Calculated properties

- a-InGaZnO (In:Ga:Zn = 2:1:2), O atom (of a hydroxyl; neighbours In at 2.21 Å (which has 6 O), In at 2.32 Å (6 O), In at 2.34 Å (5 O); H at 0.993 Å; 0.99 Å from the defect) at interstitial H (charge +1; as a hydroxyl; nearest metals In at 2.5 Å, Ga at 2.7 Å, In at 2.7 Å, In at 2.9 Å and Ga at 2.9 Å): LAK on r2SCAN geometries (remark: such values missed their lab check; a learned potential made the glass) ¹⁷O QCC (C_Q) -5.32 MHz, electric field gradient asymmetry parameter 0.44
- Sc-doped layered hexagonal AlN (33.3% of cation sites, layers held flat), epitaxial constraint: wurtzite-phase (0001), biaxial strain -1%, single quasirandom configuration, Al₃₂Sc₁₆N₄₈: r2SCAN+rVV10 average effective coordination number of Al 3.4, d_mean(Al), bond length 1.833 Å, average effective coordination number of Sc 4.2, d_mean(Sc), bond length 2.025 Å, average effective coordination number of N 3.4, d_mean(N), bond length 1.881 Å
- monoclinic HfO2 in P21/c, Ag migration by the interstitial mechanism, path: the lowest for long-range travel, charge +1: DFT-r2SCAN (remark: a rival form or path lies close; not checked against measurements) volume of migration, defined as +∂E_m/∂p 6.1 Å3, rate of change of the diffusion barrier with equibiaxial tensile strain in the (001) plane -124 meV/%, slope of the hopping barrier versus tensile strain for uniaxial loading along [100] -36 meV/%
- rearranged form of bare β-Si3N4(0001), after replacing 2 N by 3 O at 0.7 places per nm², reaction 2 N(surface) + 3 H2O(g) → 3 O(surface) + 2 NH3(g), 1.50 nm^2 surface supercell: HSE06//r2SCAN+rVV10 (remark: not checked against measurements; its edge-sharing tetrahedra may be unusually reactive) coverage-averaged reaction energy, 0 → this coverage -4.50 eV
- reaction Ti(NH3)CpCl2* → TiCpCl2* + NH3* on N/Ti-terminated TiN(100): rev-vdW-DF2 Ti-N bond length in the transition state (breaking bond) 2.44 Å, magnitude of the imaginary frequency at the transition state in the rigid-slab approximation 56 cm-1, net charge on the adsorbate at the saddle point (Bader partitioning) -0.32 e, ΔE_ZPE‡ for the forward reaction -0.02 eV
- a-InGaZnO (In:Ga:Zn = 4:2:3), In atom (bonded to 6 O at 2.15 to 2.25 Å), sample 3, generated by quenching, no defect introduced: r2SCAN with semicore states (remark: such values missed their lab check, which had only other elements; a learned potential made the glass; the sign means little, as η is near 1) C_Q (e²qQ/h) of ¹¹⁵In 102 MHz
- bare NiAl(110), surface Ni atom (bonded to 6 Al and 4 Ni, and to Mo of the adsorbate; 0.2 Å below the adsorbate-free surface's top heavy atom) beside reacted MoOCl4 (split into Cl3MoO (on Al and Ni) and Cl (on Al and Ni)), coverage 1.08 per nm²: r2SCAN on r2SCAN+rVV10 geometries (remark: other products may be lower) Ni Bader charge (ground state) -1.86 e, Q_Bader of Ni (final state, incl. core-hole charge) -1.19 e
- gas-phase dissociative ionization e⁻ + Ph → C6H4⁺ (SMILES c1ccccc#1) + H + 2 e⁻, parent molecule: phenyl radical: CCSD(T)//ωB97X-D3(BJ) (remark: not checked against measurements) thermochemical onset at 0 K 12.99 eV